Formula & System & Functional & Remark & ω$_{harm}$ [1/cm] \\
\hline
amorphous SiO$_{2}$ surface model (OH coverage = 4.1 nm⁻²) & band of the Si-Cl stretch of Cl bonded to Si (mixed with the skeletal bend at Si bonded to two C, Cl and O; one mode per cell) at the reacting site after the step O-H* + SiMe3Cl → O-SiMe2Cl* + CH4, 1.5 nm² cell & PBEsol & such values missed their lab check in r2SCAN+rVV10; one small patch, and a learned potential made the glass; the product may have lower forms; less sure, as it couples to atoms that were held & 451 \\